Computed values

HfTi2TaN4 (space group P3m1), applied [0001]–[1-100] shear of +1.8% / GGA-PBEsol / DOS near EF (about ±0.4 eV): 0.375 states/eV per atom
Pt6CoNiSi8 (space group Cm) / DFT-LDA / DOS near EF (about ±0.4 eV): 0.256 states/eV per atom
SnZrNb2S8 (space group P3m1), (0001)-plane biaxial strain: +1.6%, cell clamped out of plane / GFN1-xTB (tight binding) (remark: doubtful: it relaxed to a cell whose proportions differ from the given one's by over 8%) / DOS near EF (about ±0.4 eV): 0.754 states/eV per atom / energy difference ΔE with respect to the unstrained lattice: 4.030 meV per atom / mean in-plane stress σ∥ (positive = tensile): 1.894 GPa
Nb2W2Se5Te3 (space group P3m1) / GGA-PBEsol / DOS near EF (about ±0.4 eV): 0.420 states/eV per atom
TaSnS4 (space group P-3m1) / PBE+D3(BJ) (remark: doubtful) / DOS near EF (about ±0.4 eV): 0.396 states/eV per atom
WMoTe4 (space group Pmn21), (001)-plane biaxial strain: +1%, cell clamped out of plane / PBE+D3(BJ) (remark: doubtful: the cells may differ in a second way, such as a distortion that only some of them made, so their differences needn't come from the stated change) / DOS near EF (about ±0.4 eV): 0.341 states/eV per atom / energy difference ΔE with respect to the unstrained lattice: 3.394 meV per atom / mean in-plane stress σ∥ (positive = tensile): 1.807 GPa
Mn2PCl (space group Cm), +2.4% biaxial strain in the (001) plane / GGA-PBE / DOS near EF (about ±0.4 eV): 0.650 states/eV per atom / maximum local spin moment: 3.428 Bohr magnetons
WMo (space group I41/amd) / PBE+rVV10L / DOS near EF (about ±0.4 eV): 0.570 states/eV per atom